a Si•(Si₂Ge) dangling bond near the HfO2/SiO2/Si0.75Ge0.25(001) interface with the Si0.75Ge0.25 held to the Si in-plane lattice (0.4 Å into the Si0.75Ge0.25 from interface 1, the upper (001) face of Si0.75Ge0.25 against SiO2, total charge -1, reaction: Si-H → H in one of that atom's back bonds) was studied in DFT (r2SCAN) (remark: one path at one site in one model; the bonds that change differ from those named; the same calculation in HSE06 missed its lab check), where its energy of the transition state relative to the neutral passivated site alone and an electron at the conduction edge of Si0.75Ge0.25 equals 2.05 eV and its energy of the final state relative to the neutral passivated site alone and an electron at the conduction edge of Si0.75Ge0.25 equals 1.73 eV.